Simulation summary

PBEsol ΔSCF on r²SCAN+rVV10 geometries run on clean NiAl(110), surface Al atom (bonded to 6 Ni and 3 Al, and to Cl of the adsorbate; 0.1 Å above the adsorbate-free surface's top heavy atom; one of 4 alike) beside intact adsorbed ZrCl4, coverage = 1.08/nm2 (remark: its lab check passed, but had no case like this) finished: Al 2p3/2 relative binding energy (substrate line set to zero) = 0.36 eV
HSE06 ΔSCF on r²SCAN+rVV10 geometries run on a-Al2O3 (7.2 OH/nm²), surface Al atom (bonded to 6 O; 2.0 Å below the adsorbate-free surface's top heavy atom) beside reacted HCl (split into Cl (on Al) and H (on O)), coverage = 0.90/nm2 (remark: its lab check passed, but had no case like this; one small patch, and a learned potential made the glass; the surface is metastable, as it has a lower form; other products may be lower) finished: Al 2p3/2 relative binding energy (substrate line set to zero) = 0.83 eV
PBEsol ΔSCF on r²SCAN+rVV10 geometries run on SiO2(101) (α-cristobalite, single SiOH: 4.9 nm⁻²), Al atom (in C2H6Al; bonded to 2 C, and to 2 O of the surface) of the adsorbed product of the step O-SiMe3* + AlMe3 → O-AlMe2* + SiMe4 (earlier: SiMe3(NMe2) binds at O-H and loses NMe2 as HNMe2), coverage = 0.61/nm2 (remark: not checked against measurements; the product may have lower forms) finished: ΔBE(Al 2p3/2) vs. Al bonded to 3 C in AlMe3(g) = -0.36 eV
r²SCAN ΔSCF on r²SCAN+rVV10 geometries run on clean RuAl(110), Al atom (in C2H6Al; bonded to 2 C, and to 2 Ru of the surface) of reacted AlHMe2 (split into C2H6Al (on Ru) and H (on Ru)), coverage = 1.00/nm2 (remark: its lab check passed, but had no case like this; other products may be lower) finished: Al 2p3/2 relative binding energy (substrate line set to zero) = 1.02 eV, initial-state part of BE(Al 2p3/2) − BE(substrate Al 2p3/2) = 0.82 eV, screening component of the substrate-referenced aluminum 2p3/2 binding-energy shift = 0.20 eV
r²SCAN ΔSCF on r²SCAN+rVV10 geometries run on clean AlN(10-10), surface Al atom (bonded to 3 N, and to C of the adsorbate; 0.1 Å above the adsorbate-free surface's top heavy atom) beside intact adsorbed GaMe3, coverage = 1.08/nm2 (remark: its lab check passed, but had no case like this; partly dissociated, with a bond stretched by over 18%; at best metastable, as a reacted form is lower) finished: Al 2p3/2 relative binding energy (substrate line set to zero) = 0.03 eV, initial-state part of BE(Al 2p3/2) − BE(substrate Al 2p3/2) = -0.05 eV, screening component of the substrate-referenced aluminum 2p3/2 binding-energy shift = 0.08 eV
r²SCAN ΔSCF on r²SCAN+rVV10 geometries run on a-InGaZnO4 (6.9 OH/nm²), Al atom (in AlClHO; bonded to O and Cl, and to 2 O of the surface) of the adsorbed product of the step O-AlMeCl* + H2O → O-AlCl(OH)* + CH4 (earlier: AlMe2Cl monomer binds at O-H and loses Me as CH4), coverage = 0.86/nm2 (remark: not checked against measurements; one small patch, and a learned potential made the glass; the surface is metastable, as it has a lower form; the product may have lower forms) finished: ΔBE(Al 2p3/2) vs. Al bonded to 2 C and Cl in AlMe2Cl(g) = -1.21 eV, initial-state part of the Al 2p3/2 shift (relative to Al bonded to 2 C and Cl in gaseous AlMe2Cl) = -0.24 eV, final-state (screening) part of the Al 2p3/2 shift (relative to Al bonded to 2 C and Cl in gaseous AlMe2Cl) = -0.97 eV
r²SCAN ΔSCF on r²SCAN+rVV10 geometries run on clean C54-TiSi2(001) slab, Al atom (bonded to O and 2 C, and to Si and 2 Ti of the surface) of intact adsorbed AlMe2(OiPr), coverage = 0.64/nm2 (remark: not checked against measurements; the thin slab distorts; the surface is metastable, as it has a lower form; a bond of the surface opens) finished: core-level Al 2p3/2 binding-energy shift (relative to Al bonded to O and 2 C in gaseous AlMe2(OiPr), after adding the adsorbate-free surface's work function) = -1.94 eV, initial-state part of the Al 2p3/2 shift (relative to Al bonded to O and 2 C in gaseous AlMe2(OiPr), after adding the adsorbate-free surface's work function) = 1.07 eV, final-state (screening) part of the Al 2p3/2 shift (relative to Al bonded to O and 2 C in gaseous AlMe2(OiPr), after adding the adsorbate-free surface's work function) = -3.01 eV
HSE06 ΔSCF on r²SCAN+rVV10 geometries run on pristine monoclinic HfO2(-111), Al atom (bonded to 2 C and Cl, and to O of the surface) of intact adsorbed AlMe2Cl, coverage = 0.76/nm2 (remark: not checked against measurements) finished: ΔBE(Al 2p3/2) vs. Al bonded to 2 C and Cl in AlMe2Cl(g) = -2.03 eV
HSE06 ΔSCF on r²SCAN+rVV10 geometries run on bare Si(100), with buckled dimers (p(2×2)), Al atom (bonded to 2 C and Cl, and to Si of the surface) of intact adsorbed AlMe2Cl, coverage 0.85 per nm² (remark: not checked against measurements; partly dissociated, with a bond stretched by over 18%; at best metastable, as a reacted form is lower) finished: ΔBE(Al 2p3/2) vs. Al bonded to 2 C and Cl in AlMe2Cl(g) = -2.50 eV
PBEsol ΔSCF on r²SCAN+rVV10 geometries run on clean MgO(100), Al atom (bonded to 3 Cl, and to O of the surface) of intact adsorbed AlCl3, coverage = 0.71/nm2 (remark: not checked against measurements) finished: ΔBE(Al 2p3/2) vs. gas-phase AlCl3 (reference Al bonded to 3 Cl) = -3.31 eV
RPBE ΔSCF on r²SCAN+rVV10 geometries run on (111)-oriented CoSi2 with a bare surface ending in the atomic planes Si, Co, Si, Al atom (in CH3Al; bonded to C, and to 3 Si and 3 Co of the surface) of reacted AlHMe2 (split into CH3Al (on Co and Si), H (on Co and Si) and CH3 (on Si)), coverage = 0.91/nm2 (remark: not checked against measurements; other products may be lower) finished: core-level Al 2p3/2 binding-energy shift (relative to Al bonded to H and 2 C in gaseous AlHMe2, after adding the adsorbate-free surface's work function) = -2.00 eV